First-principles data

Crystal; Case; Functional; Remark; Projectile kinetic energy at 0.4 fs [eV]; Projectile kinetic energy at 2.2 fs [eV]; Projectile kinetic energy at 4.1 fs [eV]; Projectile kinetic energy at 6 fs [eV]; Projectile kinetic energy at 8.1 fs [eV]; Projectile kinetic energy at 8.6 fs [eV]
bare W(100) slab; one impact of a neutral 25 eV He atom, target at 0 K, bombarded at normal incidence, line of incidence 0.70 Å from W in the surface plane and 1.64 Å from W 1.5 Å beneath it, depth zero at the highest host atom, negative on the vacuum side; r²SCAN molecular dynamics; one trajectory, not a mean; 24.98; 24.91; 24.76; 23.72; 12.17; 9.89